DFT results

compound & system & method & remark & result \\
\hline
gaseous Co(C13H15)2 (C13H15 has SMILES CC(C)(C)[c-]1ccc2ccccc21) & from the solid, SG P21/c, 2 formula units in the primitive cell & rev-vdW-DF2 & - & dipole moment 0.00 D \\
gaseous BiRh(O2CCF3)4 & from the crystal with space group Pna21, 4 formula units per primitive cell & rev-vdW-DF2 & - & dipole moment 1.92 D; mean Rh-O bond length 2.020 Å; mean Bi-O bond length 2.396 Å; mean bridged Bi-Rh distance 2.562 Å \\
gaseous Pt(CH3O)F5 & - & ωB97X-D3(BJ) & a species has a lower, rearranged form & dipole moment 7.03 D \\
gaseous ZrH(iPr)3 & name: hydridotriisopropylzirconium & ωB97M-V without VV10//ωB97X-D3(BJ) & - & dipole moment 2.37 D \\
gaseous ZnC5H13NO, the monomer of Zn4(C4H10NO)4(Me)4 (C4H10NO has SMILES CCN([O-])CC) & from the crystal with space group P21/c, 4 formula units per primitive cell & rev-vdW-DF2 & - & dipole moment 1.27 D \\
gaseous Ta(SiHClI)I4 & - & ωB97X-D3(BJ) & - & dipole moment 0.36 D \\
gaseous Mo(SiCl3)I3 & - & ωB97X-D3(BJ) & - & dipole moment 2.70 D \\
gaseous Pt(CH2CHCH2)(CH3CH2O) & - & ωB97X-D3(BJ) & - & dipole moment 2.88 D \\